r2SCAN meta-GGA predicts that FeB-type TiSi [Pnma] (+0.5% biaxial strain in the (001) plane) has an electron-phonon coupling constant λ of 0.124 and an electrons' mean free path at 300 K of 15.19 nm.